Simulation summary

With r²SCAN, we obtain for a (100)-oriented CaMoO4 surface [I41/amd] a surface energy γ of 0.40 J m-2.